Formula; Space group; Case; Theory; Remark; Formation energy [eV/atom]; experimental value
CoCu2Ni; Cmmm; -; PET-OMat-S (machine-learned potential); -; 0.13; -
CuHfN2Na; P-4m2; -; PET-MAD-S 1.6 (machine-learned potential); -; -0.70; -
rutile niobium dioxide; -; -; GGA-PBE; doubtful: it includes the strain energy of another functional's geometry; -2.51; formation enthalpy = -797 kJ/mol (rutile type)
Ga5BN4Sb2; P3m1; -; GGA-PBEsol; -; -0.21; -
HfPtTaZn; P4mm; -; r²SCAN; -; -0.37; -
InSe4V; P21/c; ferromagnetic; r²SCAN; doubtful: it includes the strain energy of another functional's geometry; -0.58; -
CdTe3Zn2; Cm; Cm chemical order, 50% hetero-pairs; GGA-PBE; -; -0.45; -
C3Nb3TaV2; Cm; -; GGA-PBE; doubtful: it includes the strain energy of another functional's geometry; -0.51; -